Simulation summary

We ran r2SCAN+rVV10 on Sc3CoCu2 in P4/mmm and found that its net moment is 0.08 μB/atom.
We ran PET-OMAD-S (machine-learned potential) on Ta$_5$WAs$_6$ in Amm2 and found that its transverse speed of sound in a polycrystal is 2.383 km/s and its elastic Debye temperature is 311.9 K.
When a (001) film of BaSnBi2 (about 9 Å thick (on the ordered crystal's own axes)) is calculated with rMS-RPBEl, the density of states within about 0.2 eV of the Fermi level is 0.548 states/eV per atom.
When Sc$_3$O in R-3c is calculated with DFT (PBEsol), the density of states within about 0.4 eV of the Fermi level is 1.103 states/eV per atom.
When a (100)-oriented Ba$_4$Bi$_2$O surface in I4mm (film thickness 5.2 Å) is calculated with r2SCAN meta-GGA, the ionization energy is 2.26 eV.
When Fe3Co3Ni4 in P3m1 is calculated with DFT (PBEsol), the lattice constant a is 2.460 Å and the lattice constant c is 20.20 Å.
When Ir substituting for Cd in Cu2CdSnTe4 in I-42m (1 in 4) is calculated with DFT (PBEsol) (remark: doubtful: the moment doesn't fit the electron count, so bands are partly filled on this k-mesh), the net spin moment of the cell is 0.528 μB and the largest spin moment on one atom is 0.127 μB.
When CdHgO$_2$ in Pmmn is calculated with r2SCAN+rVV10 (remark: doubtful: it includes the strain energy of another functional's geometry), the energy of formation is -0.81 eV/atom.
When Ga$_4$AsP$_2$Bi in P-42m is calculated with HSE06 hybrid DFT, the computed band gap is 0.53 eV.
We ran r2SCAN meta-GGA on the Mg$_\text{i}$ (q = 0) defect in MgFe$_2$P$_2$O$_8$ in P1 (cell size N$_{atoms}$ = 26) and found that its net spin moment of the cell is 14 μB and its largest spin moment on one atom is 3.489 μB.
We ran r2SCAN meta-GGA on the (010) surface of BaMnF4 in Cmc21 (7.5 Å film) (remark: not the ground state) and found that its largest spin moment on one atom is 4.330 μB.
When a (10-11)-oriented Pt$_3$Ag$_2$ surface in R-3m (film thickness 9.6 Å) is calculated with PET-OMat-S (machine-learned potential), the surface energy is 1.41 J/m2.
When NiCuAl$_4$ in P-3m1 is calculated with DFT (PBEsol), the density of states within about 0.2 eV of the Fermi level is 0.362 states/eV per atom.
We ran r2SCAN+SOC on the (110) surface of Hf3MoRu2 in P4/mmm (11.4 Å film) (remark: doubtful: it includes the strain energy of another functional's geometry) and found that its surface energy is 2.53 J/m2.
When the (100) surface of YCo2Si2 in I4/mmm (9.6 Å film) is calculated with PET-OMat-S (machine-learned potential), the surface energy is 2.03 J/m2.
When In$_2$MnHf$_2$S$_6$ in C2/m is calculated with HSE12s, the largest spin moment on one atom is 4.549 μB.